Calculated properties

crystal, symmetry, system, theory, remark, result, expt.
Al₄CuRu, P3m1, -, WC, -, "near-Fermi-level density of states (DOS, window half-width ≈ 0.2 eV) 0.552 states/eV per atom", -
NiLaO₄, P1̄, [001] axis strained uniaxially by +1%, DFT (PBEsol), -, "near-Fermi-level density of states (DOS, window half-width ≈ 0.2 eV) 0.525 states/eV per atom; near-E_F spin polarization -78.21 %; highest spin magnetic moment among all atomic sites 0.518 Bohr magnetons; energy relative to the unstrained structure 0.309 meV atom⁻¹; uniaxial stress (+ tensile, − compressive) 0.807 GPa", -
Cu₄Sc₃Si₂, P6̄2m, -, hybrid DFT (HSE06), -, "near-Fermi-level density of states (DOS, window half-width ≈ 0.2 eV) 0.365 states/eV per atom", -
HgIn₄SeTe₂, P2/m, external pressure of 4 GPa, DFT (LDA), -, "near-Fermi-level density of states (DOS, window half-width ≈ 0.2 eV) 0.385 states/eV per atom", -
PtIr₂Zr, P4/mmm, -, HSE12s, -, "near-Fermi-level density of states (DOS, window half-width ≈ 0.2 eV) 0.305 states/eV per atom; average v_F 7.631 10⁵ m/s; arithmetic mean of the Voigt and Reuss shear moduli 182.8 GPa; polycrystalline Young's modulus (Hill) 453.8 GPa; second-order elastic constant C11 489.3 GPa; second-order elastic constant C12 180.1 GPa", -
PdPt₆Ti, P4/mmm, (001)-plane biaxial strain: +1%, LAK, -, "near-Fermi-level density of states (DOS, window half-width ≈ 0.2 eV) 0.858 states/eV per atom", -
Sn₂InAu, P4/mmm, -, rSCAN, doubtful, "near-Fermi-level density of states (DOS, window half-width ≈ 0.2 eV) 0.428 states/eV per atom; average v_F 8.472 10⁵ m/s", -
C54-TiSi₂, -, (010)-plane biaxial strain: +1%, DFT (PBEsol), -, "near-Fermi-level density of states (DOS, window half-width ≈ 0.2 eV) 0.374 states/eV per atom; Drude ħω_p (rms average over x, y and z) 5.074 eV; direction-averaged resistivity scaling figure of merit (ρ_0λ) 12.31 10⁻¹⁶ Ω m²; energy relative to the unstrained structure 3.956 meV atom⁻¹; average of the two in-plane principal stresses (tension taken as positive) 4.419 GPa", unstrained TiSi2 (Fddd): plasma energy 4.2 eV (optical)
orthorhombic PdSi, -, (100)-plane biaxial strain: -3.6%, LAK, -, "near-Fermi-level density of states (DOS, window half-width ≈ 0.2 eV) 0.251 states/eV per atom", -
CuZrSi₂, P4/nmm, -, DFT (r2SCAN), -, "near-Fermi-level density of states (DOS, window half-width ≈ 0.2 eV) 0.390 states/eV per atom", -
B35 FeGe, -, [11̄00] axis strained uniaxially by -3.6%, WC, -, "near-Fermi-level density of states (DOS, window half-width ≈ 0.2 eV) 0.800 states/eV per atom; near-E_F spin polarization -51.90 %; highest spin magnetic moment among all atomic sites 1.637 Bohr magnetons", "unstrained FeGe (hexagonal, P6/mmm): ordered moment 1.67 μB (for Fe, 4.2 K)"
FeMnB₂, Amm2, -, DFT (PBEsol), -, "near-Fermi-level density of states (DOS, window half-width ≈ 0.2 eV) 0.561 states/eV per atom; average v_F 2.919 10⁵ m/s; near-E_F spin polarization -30.18 %; arithmetic mean of the Voigt and Reuss shear moduli 182.0 GPa; polycrystalline Young's modulus (Hill) 452.1 GPa; highest spin magnetic moment among all atomic sites 1.594 Bohr magnetons", -
HfZrPt2Ga4, Amm2, at 12 GPa, r²SCAN+rVV10, -, "near-Fermi-level density of states (DOS, window half-width ≈ 0.2 eV) 0.306 states/eV per atom", -
SnZr₃, Pm3̄m, -, PBEsol+SOC, -, "near-Fermi-level density of states (DOS, window half-width ≈ 0.2 eV) 1.270 states/eV per atom; average v_F 3.035 10⁵ m/s", -
AlInScMg, Pmmm, -, DFT (PBEsol), -, "near-Fermi-level density of states (DOS, window half-width ≈ 0.2 eV) 0.331 states/eV per atom; average v_F 7.079 10⁵ m/s; arithmetic mean of the Voigt and Reuss shear moduli 52.96 GPa; polycrystalline Young's modulus (Hill) 126.8 GPa; Drude ħω_p (rms average over x, y and z) 4.893 eV; direction-averaged resistivity scaling figure of merit (ρ_0λ) 15.99 10⁻¹⁶ Ω m²", -
V₃NbCo₄, I4/mmm, -, AM05, -, "near-Fermi-level density of states (DOS, window half-width ≈ 0.2 eV) 1.147 states/eV per atom", -
PtPdGe, F4̄3m, -, SCAN, -, "near-Fermi-level density of states (DOS, window half-width ≈ 0.2 eV) 0.460 states/eV per atom; average v_F 6.320 10⁵ m/s", -
Al₅Ag₃, Fmm2, -, TM, doubtful, "near-Fermi-level density of states (DOS, window half-width ≈ 0.2 eV) 0.361 states/eV per atom", -
Ni₂YBaSi₂, P4mm, -, DFT (PBEsol), -, "near-Fermi-level density of states (DOS, window half-width ≈ 0.2 eV) 0.624 states/eV per atom; arithmetic mean of the Voigt and Reuss shear moduli 29.61 GPa; polycrystalline Young's modulus (Hill) 72.94 GPa; second-order elastic constant C11 137.7 GPa; second-order elastic constant C12 27.21 GPa; second-order elastic constant C13 30.88 GPa", -
SrLaO4, Cm, +0.75% biaxial strain in the (100) plane, SOGGA, "doubtful: the average over energy may be far from the value at the Fermi level itself, and can even change the other way", "near-Fermi-level density of states (DOS, window half-width ≈ 0.2 eV) 1.111 states/eV per atom", -
In₃La₂Ge, Pmm2, -, DFT (PBEsol), doubtful, "near-Fermi-level density of states (DOS, window half-width ≈ 0.2 eV) 0.518 states/eV per atom", -
HfAg, P21/m, on the lattice of HfPd, DFT (r2SCAN), -, "near-Fermi-level density of states (DOS, window half-width ≈ 0.2 eV) 0.884 states/eV per atom; average v_F 2.953 10⁵ m/s; Drude ħω_p (rms average over x, y and z) 3.847 eV; direction-averaged resistivity scaling figure of merit (ρ_0λ) 13.07 10⁻¹⁶ Ω m²", -
AlTaC₂, P4/mmm, -, hybrid DFT (HSE06), -, "near-Fermi-level density of states (DOS, window half-width ≈ 0.2 eV) 0.134 states/eV per atom; arithmetic mean of the Voigt and Reuss shear moduli 195.6 GPa; polycrystalline Young's modulus (Hill) 476.6 GPa; second-order elastic constant C11 557.0 GPa; second-order elastic constant C12 149.6 GPa; second-order elastic constant C13 152.1 GPa", -
CrSe₂, R3̄m, -, rVV10, -, "near-Fermi-level density of states (DOS, window half-width ≈ 0.2 eV) 0.720 states/eV per atom; average v_F 2.840 10⁵ m/s; near-E_F spin polarization 73.62 %; highest spin magnetic moment among all atomic sites 2.503 Bohr magnetons", -